Computed values

Compound & Space group & System & Method & Remark & Result \\
\hline
quartz (silica) & P3₂21, No. 154 & Mg on the Si site adjacent to a Cu interstitial (Mg(Si)–Cuᵢ), charge +2, spin 3/2, about C1 symmetry, nucleus: O with 1 Si at 1.63 Å, 1 Cu at 1.85 Å and 1 Mg at 1.92 Å, 3.13 Å from the atom with the most spin & HSE & - & smallest-magnitude principal value of the ¹⁷O hyperfine tensor -5.72 MHz; intermediate-magnitude principal value of the ¹⁷O hyperfine tensor -6.51 MHz; largest-magnitude principal value of the ¹⁷O hyperfine tensor -19.7 MHz; core correction A1c to the ¹⁷O Fermi-contact hyperfine coupling 3.94 MHz \\
gaseous PdF(acac) & - & name: (acetylacetonato)fluoropalladium & binary-encounter-Bethe (BEB) theory on Hartree-Fock orbitals with an ωB97M-V threshold & not checked against measurements & σ_max (total electron-impact ionization) 18.4 Å²; electron ionization (EI) cross-section peak energy 92 eV \\
amorphous multicomponent oxide with In, Ga and Zn cations in a mole ratio of 2:1:3 & - & Ga atom (bonded to 4 O; 3.99 Å from the defect) at interstitial H (charge -1; as a hydroxyl; nearest metals Zn at 2.5 Å, Zn at 2.5 Å, In at 2.7 Å, Ga at 2.7 Å and Zn at 3.2 Å) & r²SCAN & such values missed their lab check; a learned potential made the glass; it may ionize in a larger cell; metals trap two of the electrons, and in HSE06 such forms are almost never as stable as charge +1; the sign means little, as η is near 1 & ⁷¹Ga quadrupole coupling constant (C_Q) 12.3 MHz; electric field gradient asymmetry parameter 0.92 \\
BN & F-43m & interstitial Zn, neutral, 1e20 defects/cm³ & PBEsol (partly with r²SCAN force constants) + T-matrix and Boltzmann transport & the same calculation in r2SCAN missed its lab check; from a small supercell, whose images affect the defect strongly & decrease in the lattice contribution to the thermal conductivity at 300 K 75 %; increase in inverse thermal conductivity at 300 K 3.4 m K/kW \\
zinc-blende aluminum arsenide & F-43m, No. 216 & Be on the Al site adjacent to Be on the Al site (Be(Al)–Be(Al)), in its lowest form at each charge & r²SCAN & not checked against measurements & lowest of the three principal elastic dipole components, charge -1, Fermi level pinned to the VBM (positive = lattice dilation) -13.8 eV; elastic dipole tensor, middle principal component, q = -1, EF at VBM, positive if the defect expands the lattice -8.1 eV; elastic dipole tensor, max. principal value (q = -1, EF at VBM, > 0 for expansion) -7.4 eV \\
the aqueous oxidation of the Ge-Si bond of GeH(SiH3)2-SiH3 (a cluster model of SiGe) by H2O2 with NH3 & - & 3 further explicit waters, etchant at 1 mol/L, its parts already together, multistep oxidation & LC-ωPBE-D3(BJ)/SMD//B3LYP-D4 & this method missed its lab check; ωB97M-V's barriers for Ge and SiGe are far above those from measured etch rates & Δ‡G at 25 °C (greatest increase from the reactants or any preceding local minimum) 105.4 kJ/mol; lg(k/s⁻¹) per bond from Eyring theory at 25 °C and c(preassociated etchant) = 1 mol/L -5.7 \\
a Ge dangling bond (backed by two Si and one Ge) near the interface of SiO2 on relaxed Si0.75Ge0.25(001) & - & 1.4 Å into the Si0.75Ge0.25 from interface 1, total charge 0, reaction: Ge• + H2O → Ge-OH + H & LC-ωPBE + transition-state theory with a kT/h prefactor & one path at one site in one model; the bonds that change differ from those named; the released atom ends up bonded, not free; more than one step, with one saddle converged; the products have a lower arrangement; not checked against measurements & log10 kr (s⁻¹, ZPE-corrected, T = 125 °C) -1.4; log10 kr (s⁻¹, ZPE-corrected, T = 400 °C) 4.7 \\
a bilayer of BiTeCl (Te-Bi-Cl from the bottom) in AbC AbC stacking & - & sites lettered from the bottom, anions in capitals & HSE06-D3(BJ) on r²SCAN+rVV10 geometries & not checked against measurements & dipole potential step (upper vacuum relative to lower vacuum) -2081.3 mV \\
uncovered Co(0001) surface & - & reaction BH3 → BH2* + H* (dissociative adsorption), 0.84 nm² cell & transition-state theory on r²SCAN+rVV10 & this method missed its lab check on barriers & log10 k (s⁻¹) for barrier crossing from the adsorbed state, 100 °C 10.4; log10 k (s⁻¹) for barrier crossing from the adsorbed state, 200 °C 11.1; log10 k (s⁻¹) for barrier crossing from the adsorbed state, 300 °C 11.5; log10 k (s⁻¹) for barrier crossing from the adsorbed state, 400 °C 11.9 \\
Mo(110) (clean) & - & band of the antisymmetric deformation of CH3 bonded to Si (2 modes per cell) at the reacting site after the step SiMe3(NMe2) → SiMe3* + NMe2*, 1.1 nm² cell & rev-vdW-DF2 & such values missed their lab check in r2SCAN+rVV10; the product may have lower forms & intensity-weighted harmonic frequency ΣI_iω_i/ΣI_i 1393 cm-1 \\
amorphous form of In₂O₃ & - & O atom (bonded to 4 In; 3.59 Å from the defect) at an O vacancy holding one H (charge +1; as H on metal; the missing O was bonded to 4 In; nearest metals In at 2.0 Å, In at 2.1 Å, In at 2.2 Å, In at 2.9 Å and In at 3.5 Å) & r²SCAN & such values missed their lab check; a learned potential made the glass & C_Q(¹⁷O) 4.61 MHz; electric field gradient asymmetry parameter 0.24 \\
the reaction Ta(CH3OH)(CH3O)4N* → Ta(CH3O)4N* + CH3OH* on N-terminated ε-TaN(10-11) & - & - & harmonic transition-state theory on r²SCAN+rVV10//rev-vdW-DF2 & the same calculation in rev-vdW-DF2 missed its lab check on barriers; the barrier may be far too high, as the path may not begin at the reactant's lowest pose & 200 °C forward rate constant, log10(k/s⁻¹) 9.1; 300 °C forward rate constant, log10(k/s⁻¹) 10.1; 400 °C forward rate constant, log10(k/s⁻¹) 10.7; log10 of the backward rate constant in site⁻¹ s⁻¹ at 300 °C and unit coverages -1.1 \\
product complex for the gas-phase protonolysis reaction InCl₂I + HI → InClI₂ + HCl & - & singlet & ωB97X-D3(BJ) & - & H-Cl bond distance (bond that forms during the reaction) 1.29 Å; hydrogen-chlorine bond order from Mayer analysis for the bond that the reaction forms 0.93 \\
wurtzite GaN alloyed with Be and Ti at 8.33% and 8.33% of the cation sites, respectively & - & stress-free, one quasi-random Ga40Be4Ti4N48 cell, lowest unconstrained path found for polarization reversal in 48 formula units & r²SCAN+rVV10 & not checked against measurements & polarization reversal barrier 101.6 meV per formula unit \\
bulk GaP (F-43m) in which 3.12% of the gallium sites are occupied by silicon (impurity density 7.7×10²⁰ cm⁻³) & - & periodic array of neutral dopants, at the undoped r2SCAN lattice, no spin-orbit coupling & r²SCAN & not checked against measurements; the sampled k-points may miss some valleys & εF − εc 0.208 eV \\
gas-phase conversion of WO(OH)₂F₂ to WO(OH)₃F via protonolysis by H₂O with release of HF & - & - & ωB97M-V//ωB97X-D3(BJ) & this method missed its lab check on activation energies; the saddle lies below the separated products & enthalpy of activation at 298 K (singlet pathway, from separated reactants) -2.2 kJ/mol \\
Ti substituting for Cu at the Σ5 (310)[001] symmetric tilt grain boundary in fcc Cu & - & one Ti atom per 0.20 nm² of boundary, pulled along its normal at 0 K with the lateral lattice held, 40-site bicrystal 3.6 Å across at its narrowest with boundaries 12 Å apart, strain counted from the clean bicrystal's length, tension positive & GGA-PBEsol & - & stress along the loading direction at 0% strain -1.1 GPa; stress along the loading direction at 3% strain 4.5 GPa; stress along the loading direction at 6% strain 9.5 GPa; stress along the loading direction at 9% strain 13.7 GPa; stress along the loading direction at 12% strain 16.9 GPa; stress along the loading direction at 15% strain 19.4 GPa \\
BiSbTe₃ & P2/m, No. 10 & C on the Te site (C(Te)), an ordered alloy, on the 1a site with 4 Sb + 2 Bi neighbours at a mean 3.21 Å & r²SCAN+rVV10 with HSE06 band edges & a further charge may be stable; this method missed its lab check & q_max (stable charge states) 0.00 e; lowest thermodynamically stable charge state -2 e \\
indium gallium oxide (amorphous, 2 In per 1 Ga) & - & In atom (bonded to 5 O; to 6 O without the defect; 3.84 Å from the defect) at interstitial H (charge -1; as a hydroxyl; nearest metals In at 2.4 Å, In at 2.5 Å, In at 2.5 Å, In at 2.9 Å and Ga at 3.2 Å) & HSE06 on r²SCAN geometries & such values missed their lab check, which had only other elements; a learned potential made the glass; it may ionize in a larger cell; metals trap two of the electrons, and in HSE06 such forms are almost never as stable as charge +1; includes a lasting rearrangement of the glass & C_Q(¹¹⁵In) 156 MHz \\
monoclinic hafnium oxide & P2₁/c, No. 14 & Ba on the Hf site adjacent to Ta on the Hf site (Ba(Hf)–Ta(Hf)), charge 0, spin 1/2, about C1 symmetry, nucleus: O with 3 Hf at 2.05 to 2.12 Å, 2.67 Å from the atom with the most spin & HSE & this charge is never the stable one & isotropic ¹⁷O HFCC -5.95 MHz; uniaxial hyperfine constant b of the oxygen-17 nucleus (A∥ = a + 2b) -3.95 MHz; ¹⁷O quadrupole coupling constant -0.70 MHz; asymmetry parameter η 0.72; N↑ − N↓ in the atom's Voronoi cell 0.022 electrons; s-projected spin magnetization within the atom's PAW sphere 0.001 electrons \\
Ge(111), with one H on each top Ge atom & - & etch step (*Ge)3Ge(OCH3) + HF(g) → (*Ge)2GeF(OCH3) + *GeH (HF breaking the Ge-Ge back bond), 1.25 nm² cell & r²SCAN+rVV10 & - & difference in zero-point energy between the transition state and the adsorbed state (TS minus adsorbed) -0.16 eV; ZPVE correction to the saddle-point energy relative to isolated reactants -0.08 eV; ΔZPE of adsorption before reaction 0.08 eV; ΔZPE of reaction (separated reactants → product) 0.00 eV \\
bare (110) face of W & - & one impact of a neutral 50 eV Ar atom, incident at 75° from the normal, on a line that passes 1.83 Å from W at the top and 1.43 Å from W at the top, slab at 0 K, depths below the host's highest atom, negative above it & r²SCAN molecular dynamics & one trajectory, not a mean & Ek(slab) after 25.9 fs 0.00 eV; Ek(slab) after 30.1 fs 0.00 eV; Ek(slab) after 63.9 fs 0.05 eV; Ek(slab) after 78.6 fs 0.29 eV; Ek(slab) after 89.9 fs 0.48 eV; Ek(slab) after 119.6 fs 0.26 eV \\
Ga3AlP4 & P-43m & Sc on Ga's site, an ordered alloy, in the growth that favours it most, with chemical potentials relative to the elements of -2.35 eV for Sc and 0 eV for Ga & r²SCAN with HSE06 band edges & not checked against measurements & defect formation energy at the valence band maximum (q = 0) 1.77 eV; formation energy (EF = Eg/2) 1.77 eV \\
O interstitial near the Al₂O₃/Al₀.₂₅Ga₀.₇₅N(0001) interface & - & 0.9 Å into the amorphous Al2O3 from interface 1, the Ga face, (0001), of Al0.25Ga0.75N against Al2O3, bonded to 3 Al at charge +1, bonded to 3 Al at charge -2 & TASK & one site in one model; the defect moves or rebonds away from this site; its depth differs with its charge; the same calculation in HSE06 missed its lab check & effective Hubbard correlation energy U of the defect at charge 0 0.96 eV \\